Ti3CuAl2 [P3m1] / PBEsol / C<sub>33</sub> 221.5 GPa / C<sub>44</sub> 49.45 GPa / unscreened plasma energy averaged over polarisation directions 3.453 eV / intraband plasma energy for polarisation parallel to the basal plane 4.089 eV / Drude ħω_p (c-axis component) 1.526 eV / orientationally averaged ρλ figure of merit 11.29 10⁻¹⁶ Ω m²
trigonal ordered Zr<sub>0.5</sub>Ti<sub>1.5</sub>NS [P3m1, #156] / r2SCAN / ρ<sub>ab</sub> (phonon-limited, 300 K) 20.59 μΩ·cm / phonon-induced electrical resistivity in the c direction at 300 K 44.70 μΩ·cm / λ<sub>e</sub>-ph 0.467 / electron mean free path at 300 K 5.249 nm
MgHgSe2 [P3m1] / HSE06 / calculated energy gap 0.94 eV
monoclinic Ca<sub>2</sub>MgN<sub>2</sub> [Cc, #9] / r2SCAN+D4 / static k value 15.9
hexagonal Mo<sub>3</sub>Rh<sub>2</sub>Pt [P-6m2, #187] / HSE06 (remark: without LO-TO splitting) / highest-frequency Γ mode without LO–TO splitting 219 1/cm
Sc2YN3 [P-3m1] / PET-OMAD-S (machine-learned potential) (remark: without LO-TO splitting) / highest-frequency Γ mode without LO–TO splitting 633 1/cm
triclinic ordered KAgCdSe<sub>0.5</sub>S<sub>1.5</sub> [P1, #1] / PBEsol / heat of formation -0.65 eV atom⁻¹
tetragonal Fr<sub>2</sub>KSbH<sub>2</sub>F<sub>4</sub> [I4/mmm, #139] / PET-MAD-S 1.6 (machine-learned potential) / lowest zone-centre optic mode frequency (negative when imaginary) -94.73 1/cm